First-principles data

α-cristobalite SiO2(101) with a single-silanol density of 4.9 nm⁻², band of the bend of OH bonded to Si (the lower in wavenumber of 2 such; one mode per cell) at the reacting site after the step Ge-O-H* + Hf(NMe2)4 → Ge-O-Hf(NMe2)3* + HNMe2 (earlier: GeCl4 binds at O-H and loses Cl as HCl, then H2O replaces the grafted group's Cl with OH, releasing HCl (three times)), slab model with a cell area of 1.6 nm² by r2SCAN+rVV10 (remark: the product may have lower forms) → relative contribution of the named vibration to the band 75 %